First-principles data

Q: What does harmonic transition-state theory on RPBE//rev-vdW-DF2 give for the reaction Ir(hfac)(CO)2* → Ir(hfac)(CO)* + CO* on Ir(111) precovered with 1.2 hfac per nm² (1.61 nm² cell, hfac: hexafluoroacetylacetonate) (remark: may be too fast, as any rise to the separated fragments isn't counted)?
A: The log10 of the forward rate constant in s⁻¹ at 200 °C is -1.3, the log10 of the forward rate constant in s⁻¹ at 300 °C is 1.0, the log10 of the forward rate constant in s⁻¹ at 400 °C is 2.7 and the log10 γ (reaction probability per gas-phase collision with the surface, no blocking by the layer, 300 °C) is -14.3.

Task: estimate the harmonic transition-state theory on RPBE//rev-vdW-DF2 result for the Langmuir–Hinshelwood step MoF5* + Al* → MoF4* + AlF* on the (110) surface of Mo precovered with 14.3 Al per nm² (slab area 1.12 × 10⁻¹⁴ cm² per cell) (remark: an adsorbed state may be short-lived; it may split as it lands; may be too fast, as any rise to the separated fragments isn't counted).
Answer: base-10 logarithm of the per-site forward rate constant in s⁻¹ at 200 °C and unit coverages 8.3, base-10 logarithm of the per-site forward rate constant in s⁻¹ at 300 °C and unit coverages 9.2 and base-10 logarithm of the per-site forward rate constant in s⁻¹ at 400 °C and unit coverages 9.8

Task: estimate the harmonic transition-state theory on r²SCAN+rVV10//rev-vdW-DF2 result for CFO(ads) → CF(ads) + O(ads) on the Rh(100) surface (remark: the same calculation in rev-vdW-DF2 missed its lab check on barriers).
Answer: log10 of the forward rate constant in s⁻¹ at 200 °C 1.0, log10 of the forward rate constant in s⁻¹ at 300 °C 3.1, log10 of the forward rate constant in s⁻¹ at 400 °C 4.6 and 300 °C reverse rate constant per site at unit coverages, log10(k/s⁻¹) 1.0

Q: What does harmonic transition-state theory on r²SCAN+rVV10//rev-vdW-DF2 give for the reaction H2* + Cl* → HCl* + H* on Si-terminated CoSi2(111) precovered with 9.9 Cl per nm² (slab area 1.12 × 10⁻¹⁴ cm² per cell) (remark: the same calculation in rev-vdW-DF2 missed its lab check on clean surfaces' barriers; the surface itself rearranges; the layer rearranges into a lower form than its reference; the layer has a lower arrangement that the search missed; the barrier may be too high, as the path starts above the reactants' lowest state; may include a further rebuilding of the surface)?
A: The base-10 logarithm of the per-site forward rate constant in s⁻¹ at 200 °C and unit coverages is -9.9, the base-10 logarithm of the per-site forward rate constant in s⁻¹ at 300 °C and unit coverages is -6.4, the base-10 logarithm of the per-site forward rate constant in s⁻¹ at 400 °C and unit coverages is -4.0 and the 300 °C reverse rate constant per site at unit coverages, log10(k/s⁻¹) is -6.7.

Q: What does harmonic transition-state theory on optB88-vdW//rev-vdW-DF2 give for the dissociation step *HCOOH → *HCO + *OH on O/Ru(10-15) with 8.9 O atoms per nm² already on the surface (slab area 1.35 × 10⁻¹⁴ cm² per cell) (remark: the same calculation in rev-vdW-DF2 missed its lab check on clean surfaces' barriers; the barrier may be too high, as the path starts above the reactants' lowest state; the layer rearranges into a higher form than its reference, and a lower one may exist; the search may have missed a lower arrangement of the layer)?
A: The log10 of the forward rate constant in s⁻¹ at 200 °C is -0.2, the log10 of the forward rate constant in s⁻¹ at 300 °C is 2.0 and the log10 of the forward rate constant in s⁻¹ at 400 °C is 3.6.

Q: What does harmonic transition-state theory on rev-vdW-DF2 give for the reaction Hf(MeCp)2(NH2)* + H* → Hf(MeCp)(NH2)* + MeCpH* on Hf/N-terminated HfN(100) (MeCpH: 1-methylcyclopentadiene) (remark: this method missed its lab check on barriers; the saddle is only one stage's, and another may be higher; DFT didn't follow the whole path)?
A: The base-10 logarithm of the per-site forward rate constant in s⁻¹ at 200 °C and unit coverages is 0.8, the base-10 logarithm of the per-site forward rate constant in s⁻¹ at 300 °C and unit coverages is 3.0, the base-10 logarithm of the per-site forward rate constant in s⁻¹ at 400 °C and unit coverages is 4.5 and the 300 °C reverse rate constant per site at unit coverages, log10(k/s⁻¹) is 3.8.

Task: estimate the harmonic transition-state theory on RPBE//rev-vdW-DF2 result for Ta(CH3)(NH3)Cl2(ads) → Ta(CH3)Cl2(ads) + NH3(ads) on ε-TaN(10-11) (N termination) (remark: no saddle was found on the path).
Answer: log10 of the forward rate constant in s⁻¹ at 200 °C 7.5, log10 of the forward rate constant in s⁻¹ at 300 °C 8.6, log10 of the forward rate constant in s⁻¹ at 400 °C 9.4 and 300 °C reverse rate constant per site at unit coverages, log10(k/s⁻¹) 1.1

Q: What does harmonic transition-state theory on optB88-vdW//rev-vdW-DF2 give for the reaction Ni(CH2CHCH2)(Cp)* → Ni(CH2CHCH2)* + (Cp)* on Si-terminated NiSi2(111) precovered with 5.2 CH2CHCH2 per nm² (slab area 1.15 × 10⁻¹⁴ cm² per cell) (remark: the same calculation in rev-vdW-DF2 missed its lab check on clean surfaces' barriers; the surface itself rearranges; the layer rearranges into a lower form than its reference; counts from the reactant's rearranged layer; the top may be too high, as its layer is in a higher form than the reactant's; the search may have missed a lower arrangement of the layer; a lower path may have been missed; only an estimate, as no saddle converged; may be too fast, as any rise to the separated fragments isn't counted)?
A: The log10 of the forward rate constant in s⁻¹ at 200 °C is -32.1, the log10 of the forward rate constant in s⁻¹ at 300 °C is -24.2 and the log10 of the forward rate constant in s⁻¹ at 400 °C is -18.7.

Task: estimate the harmonic transition-state theory on RPBE//rev-vdW-DF2 result for Al(CH3)2I(ads) → Al(CH3)I(ads) + CH3(ads) on η2-phase CuAl(001), Al/Cu-terminated, Miller indices referred to axes b < c < a.
Answer: log10 of the forward rate constant in s⁻¹ at 200 °C 11.5, log10 of the forward rate constant in s⁻¹ at 300 °C 11.8, log10 of the forward rate constant in s⁻¹ at 400 °C 12.0, 300 °C reverse rate constant per site at unit coverages, log10(k/s⁻¹) 8.8 and log10 of the reactive sticking coefficient at 300 °C -0.4

Task: estimate the harmonic transition-state theory on rev-vdW-DF2 result for SiHN(CH3)2* → N(CH3)2* + SiH* on the Ni/Si-terminated NiSi(010) surface (b < a < c) (remark: this method missed its lab check on barriers).
Answer: log10 of the forward rate constant in s⁻¹ at 200 °C 10.5, log10 of the forward rate constant in s⁻¹ at 300 °C 11.0, log10 of the forward rate constant in s⁻¹ at 400 °C 11.4 and 300 °C reverse rate constant per site at unit coverages, log10(k/s⁻¹) 11.7

Task: estimate the harmonic transition-state theory on RPBE//rev-vdW-DF2 result for CoCl2* → CoCl* + Cl* on Co/Si-terminated CoSi(100) with 6.8 preadsorbed CH3 per nm² (slab area 1.17 × 10⁻¹⁴ cm² per cell) (remark: the layer rearranges into a higher form than its reference, and a lower one may exist; the barrier may be too high, as the path starts above the reactants' lowest state).
Answer: log10 of the forward rate constant in s⁻¹ at 200 °C 8.2, log10 of the forward rate constant in s⁻¹ at 300 °C 9.1, log10 of the forward rate constant in s⁻¹ at 400 °C 9.8 and 300 °C reverse rate constant per site at unit coverages, log10(k/s⁻¹) 6.2

Task: estimate the harmonic transition-state theory on optB88-vdW//rev-vdW-DF2 result for the reaction Ti(CH3)Cp2* → TiCp2* + CH3* on Si/Ti-terminated Ti5Si3(0001) (remark: the same calculation in rev-vdW-DF2 missed its lab check on barriers; the program warned about an electronic state; an adsorbate's ring lies on the surface, and has nearly left its metal).
Answer: log10 of the forward rate constant in s⁻¹ at 200 °C 7.2, log10 of the forward rate constant in s⁻¹ at 300 °C 8.3 and log10 of the forward rate constant in s⁻¹ at 400 °C 9.0

Task: estimate the harmonic transition-state theory on optB88-vdW//rev-vdW-DF2 result for Cl atom transfer from adsorbed Al(C2H5)Cl to the Al-terminated NiAl(100) surface, leaving Al(C2H5)* (remark: the same calculation in rev-vdW-DF2 missed its lab check on barriers).
Answer: log10 of the forward rate constant in s⁻¹ at 200 °C 11.7, log10 of the forward rate constant in s⁻¹ at 300 °C 11.9, log10 of the forward rate constant in s⁻¹ at 400 °C 12.0 and 300 °C reverse rate constant per site at unit coverages, log10(k/s⁻¹) 7.3

Task: estimate the harmonic transition-state theory on optB88-vdW//rev-vdW-DF2 result for cyclo[CCHCH2CH2CHCHCH2CH](ads) + O(ads) → cyclo[CCH2CH2CHCCHCH2CH](ads) + OH(ads) on Pt(111) (remark: the same calculation in rev-vdW-DF2 missed its lab check on barriers).
Answer: base-10 logarithm of the per-site forward rate constant in s⁻¹ at 200 °C and unit coverages 0.0, base-10 logarithm of the per-site forward rate constant in s⁻¹ at 300 °C and unit coverages 2.3, base-10 logarithm of the per-site forward rate constant in s⁻¹ at 400 °C and unit coverages 3.9 and 300 °C reverse rate constant per site at unit coverages, log10(k/s⁻¹) 0.3

Task: estimate the harmonic transition-state theory on optB88-vdW//rev-vdW-DF2 result for the reaction SiH2Br* → SiHBr* + H* on Si-terminated HfSi(210) (axes b < c < a) (remark: the same calculation in rev-vdW-DF2 missed its lab check on barriers).
Answer: log10 of the forward rate constant in s⁻¹ at 200 °C 8.9, log10 of the forward rate constant in s⁻¹ at 300 °C 9.6, log10 of the forward rate constant in s⁻¹ at 400 °C 10.1 and 300 °C reverse rate constant per site at unit coverages, log10(k/s⁻¹) 10.6

Task: estimate the harmonic transition-state theory on rev-vdW-DF2 result for Al(CH3)2Cl* → Al(CH3)2* + Cl* on Al/Sc-terminated Al3Sc(111) with 8.6 preadsorbed CH3 per nm² (slab area 1.16 × 10⁻¹⁴ cm² per cell) (remark: this method missed its lab check on clean surfaces' barriers; may be too fast, as any rise to the separated fragments isn't counted).
Answer: log10 of the forward rate constant in s⁻¹ at 200 °C -2.6, log10 of the forward rate constant in s⁻¹ at 300 °C -0.1, log10 of the forward rate constant in s⁻¹ at 400 °C 1.7 and log10 γ (reaction probability per gas-phase collision with the surface, no blocking by the layer, 300 °C) -12.2

Task: estimate the harmonic transition-state theory on RPBE//rev-vdW-DF2 result for the reaction cyclo[C(CH2CH3)CH2CH2CH2CH2]* → cyclo[C(CH2CH3)CH2CH2CH2CH]* + H* on Al-terminated Ni2Al3(10-11).
Answer: log10 of the forward rate constant in s⁻¹ at 200 °C 3.5, log10 of the forward rate constant in s⁻¹ at 300 °C 5.2, log10 of the forward rate constant in s⁻¹ at 400 °C 6.5 and 300 °C reverse rate constant per site at unit coverages, log10(k/s⁻¹) 2.0

Q: What does harmonic transition-state theory on RPBE//rev-vdW-DF2 give for AlHI2* → AlHI* + I*, Al/Cu-terminated θ-CuAl2(101)?
A: The log10 of the forward rate constant in s⁻¹ at 200 °C is 12.2, the log10 of the forward rate constant in s⁻¹ at 300 °C is 12.2, the log10 of the forward rate constant in s⁻¹ at 400 °C is 12.2, the 300 °C reverse rate constant per site at unit coverages, log10(k/s⁻¹) is 10.2 and the log10 of the reactive sticking coefficient at 300 °C is 0.0.

Task: estimate the harmonic transition-state theory on RPBE//rev-vdW-DF2 result for the surface reaction RhCl(CO)2* → Rh(CO)2* + Cl* over MnP-structured RhSi(011), Si-terminated, axes b < a < c, with a preadsorbed Rh density of 20.2 per nm² (slab area 1.58 × 10⁻¹⁴ cm² per cell) (remark: the surface itself rearranges; an adsorbed state may be short-lived; it may split as it lands; may be too fast, as any rise to the separated fragments isn't counted).
Answer: log10 of the forward rate constant in s⁻¹ at 200 °C 9.6, log10 of the forward rate constant in s⁻¹ at 300 °C 10.0 and log10 of the forward rate constant in s⁻¹ at 400 °C 10.3

Task: estimate the harmonic transition-state theory on optB88-vdW//rev-vdW-DF2 result for the reaction AlH(CH3)2* → AlH(CH3)* + CH3* on Al-terminated RuAl(100) precovered with 1.9 tmm per nm² (1.07 nm² cell, tmm: trimethylenemethane) (remark: the same calculation in rev-vdW-DF2 missed its lab check on clean surfaces' barriers).
Answer: log10 of the forward rate constant in s⁻¹ at 200 °C 1.8, log10 of the forward rate constant in s⁻¹ at 300 °C 3.7, log10 of the forward rate constant in s⁻¹ at 400 °C 5.1, 300 °C reverse rate constant per site at unit coverages, log10(k/s⁻¹) 6.8 and log10 γ (reaction probability per gas-phase collision with the surface, no blocking by the layer, 300 °C) 0.0

Q: What does harmonic transition-state theory on rev-vdW-DF2 give for the reaction ZrHBr3* + H* → ZrBr3* + H2* on Al-terminated D023-ZrAl3(110) (remark: this method missed its lab check on barriers; only an estimate, as no saddle converged)?
A: The base-10 logarithm of the per-site forward rate constant in s⁻¹ at 200 °C and unit coverages is -2.2, the base-10 logarithm of the per-site forward rate constant in s⁻¹ at 300 °C and unit coverages is 0.5, the base-10 logarithm of the per-site forward rate constant in s⁻¹ at 400 °C and unit coverages is 2.4 and the 300 °C reverse rate constant per site at unit coverages, log10(k/s⁻¹) is 5.8.